Calculated properties

r2SCAN gives V_O near the Al$_{2}$O$_{3}$/GaN(0001) interface (N-face (000$\bar{1}$) GaN/a-Al$_{2}$O$_{3}$ interface 2, site 4.7 Å into the Al$_{2}$O$_{3}$, bonded to 3 Al) (remark: one site in one model; includes a wider rearrangement of the stack; a lower structure may be missing; the same calculation in HSE06 missed its lab check) a transition level above valence band of GaN (+2/+1) of 1.96 eV.
TASK predicts that a Ga dangling bond (backed by three N) with added O near the interface of SiO2 on the polar faces of GaN (at a depth of 0.6 Å in GaN, measured from interface 1 between its Ga face (0001) and SiO$_{2}$) (remark: one site in one model; a metastable level in HSE06; a lower structure may be missing; the passivant also bonds to other atoms; a nearby site is lower; a lower state of another sort isn't counted; the same calculation in HSE06 missed its lab check) has a transition level above valence band of GaN (+1/0) of 0.06 eV.
r2SCAN gives H_i near the Si$_{3}$N$_{4}$/GaN interface, both polar faces of GaN (defect bound to 1 N at q = +1 and to 1 Si at q = -1, located in amorphous Si$_{3}$N$_{4}$ 0.9 Å from interface 2 with N-polar (000$\bar{1}$) GaN) (remark: one site in one model; one charge is only metastable; the same calculation in HSE06 missed its lab check) a transition level above valence band of GaN (+1/0) of 4.20 eV and a transition level above valence band of GaN (+1/-1) of 2.49 eV.